DFT results

- PbPtMg2 [P63/mmc]: PET-OMAD-S (machine-learned potential) formation enthalpy -0.36 eV atom⁻¹
- CuAl5S8 [F-43m]: PET-OMat-S+D3(BJ) (machine-learned potential) formation enthalpy -1.13 eV atom⁻¹
- CdPbS2 [I4/mcm]: PET-OMAD-S (machine-learned potential) formation enthalpy -0.47 eV atom⁻¹
- In2ScYN4 [Imma], Imma order with 62% unlike pairs: MACE-MPA-0 (machine-learned potential) formation enthalpy -0.75 eV atom⁻¹
- Sn2CSi5 [P-42m]: DFT-PBEsol formation enthalpy 0.36 eV atom⁻¹
- RuCo2Si6 [Immm]: DFT-r2SCAN formation enthalpy -0.35 eV atom⁻¹
- Ir2Au2Ga3Al3 [Pm]: revPBE (remark: doubtful: it includes the strain energy of another functional's geometry) formation enthalpy -0.44 eV atom⁻¹
- CdBa2GeO5 [Pmm2]: DFT-r2SCAN formation enthalpy -2.06 eV atom⁻¹
- WReS3Se [P3m1]: MACE-MPA-0 (machine-learned potential) (remark: doubtful: it includes the strain energy of another functional's geometry) formation enthalpy -0.47 eV atom⁻¹
- CoAl [P-6m2]: DFT-PBE formation enthalpy -0.34 eV atom⁻¹ [lab value: CoAl (Pm-3m): formation enthalpy = -26.4 kcal/mol (298 K)]
- SnZnPAs [R3m]: DFT-PBE formation enthalpy -0.13 eV atom⁻¹
- ordered Al1.5In0.5O3 [Pc]: RPBE (remark: doubtful: it includes the strain energy of another functional's geometry) formation enthalpy -2.27 eV atom⁻¹
- Au7GeSi [P3m1]: PET-OMat-S (machine-learned potential) formation enthalpy 0.08 eV atom⁻¹
- ordered WS1.5Te0.5 [P-6m2], P3m1 order with 15% unlike pairs: DFT-r2SCAN (remark: doubtful: it includes the strain energy of another functional's geometry) formation enthalpy -0.62 eV atom⁻¹
- Na7AgB4O10 [P1]: PBE+D3(BJ) (remark: doubtful: it includes the strain energy of another functional's geometry) formation enthalpy -1.98 eV atom⁻¹
- VTi2Hf2N5 [I4mm]: PET-OMat-S (machine-learned potential) formation enthalpy -1.62 eV atom⁻¹
- LiTa3O8 [Pmmn]: PW91 (remark: doubtful: it includes the strain energy of another functional's geometry) formation enthalpy -2.76 eV atom⁻¹
- Co6AlTi [P4/mmm]: MACE-MPA-0 (machine-learned potential) formation enthalpy -0.24 eV atom⁻¹
- MnTi3 [Cmmm]: DFT-PBEsol (remark: doubtful: it includes the strain energy of another functional's geometry) formation enthalpy -0.02 eV atom⁻¹
- Li3Ru3PdO8 [R-3m]: DFT (LDA) (remark: doubtful: it includes the strain energy of another functional's geometry) formation enthalpy -1.40 eV atom⁻¹
- AlBAsSb [R3m]: PET-OMAD-S (machine-learned potential) formation enthalpy 0.05 eV atom⁻¹
- In4C2Ge [R3m]: optB86b-vdW (remark: doubtful: it includes the strain energy of another functional's geometry) formation enthalpy 0.79 eV atom⁻¹
- PtSr2SeO6 [C2/m]: SevenNet-l3i5 (machine-learned potential) formation enthalpy -1.53 eV atom⁻¹
- CrLuNa4O5 [Cmcm]: PBE+U formation enthalpy -2.17 eV atom⁻¹